Computed values

baddeleyite-type HfO$_2$, ruthenium atom occupying a hafnium lattice site, charge +2, spin 1, about C1 symmetry, nucleus: Ru with 7 O at 1.85 to 2.13 Å, part of the defect and with the most spin
functional: DD-PBE0 on HSE06 geometries
remark: not checked against measurements
quadrupolar coupling constant of ruthenium-101: 104 MHz